{"compound": "bare Cu(111)", "system": "ordered monolayer of the carboxylic acid C13H10O2 (R-COOH → RCOO* + ½ H2, R = biphenyl-4-yl), 5.21 molecules per nm², 2 per cell", "method": "r²SCAN+rVV10 on rev-vdW-DF2 geometries", "remark": "not checked against measurements", "monolayer formation energy per molecule from the uncoated substrate and the vapor (negative values favorable) [eV]": -1.42, "work function Φ of the uncoated substrate [eV]": 4.97}